[HISS] Mg2ZnS2Se [Cmc21], Cu substituting for Zn, 1 in 8: calculated widest band gap in the vicinity of the Fermi level = 2.416 eV, calculated energy separation between the highest filled and lowest empty states = 1.850 eV, net spin magnetic moment per cell = 1 μ_B, maximum atom-resolved spin moment = 0.560 μ_B
[r²SCAN+D3(BJ)] CrSiTe3 (chromium silicon telluride) [R-3], isolated sheet, layer count 2: mean nearest-neighbour (NN) spacing = 2.520 angstrom, thickness t measured between outermost atomic centres = 10.44 angstrom, average interlayer spacing = 6.975 angstrom
[DFT (r2SCAN)] ScTiCu4Al2 intermetallic [Fddd], substitutional lutetium on the scandium site, 1 out of 4: density of states within about 0.4 eV of the Fermi energy = 0.308 states/eV per atom
[DFT (PBEsol)] zirconium titanium cobalt selenide Zr3Ti3CoSe2 [P-62m]: enthalpy of formation = -0.83 eV/atom
[DFT (r2SCAN)] Cs2UBr6 (cesium hexabromouranate(IV)) [Fm-3m], (111) surface plane, 6.4 Å thick (remark: doubtful: the run may have ended in a false, metastable or unconverged electronic or spin state): maximum atom-resolved spin moment = 0.041 μ_B
[DFT (r2SCAN)] strontium tin selenide SrSn4Se5 [C2/m], substitutional antimony on the selenium site (site 2 of 3), 1 out of 15: doped-site bond distance d_avg, averaged over the 6 nearest neighbours = 3.105 angstrom
[MACE-MPA-0 (machine-learned potential)] YPtAl intermetallic [Pnma], (010) surface plane, 4.4 Å thick: γ_surf = 1.29 J m⁻²
[DFT (PBEsol)] Au3In2Sn intermetallic [P21/m], (010) surface plane, 3.8 Å thick: γ_surf = 0.61 J m⁻²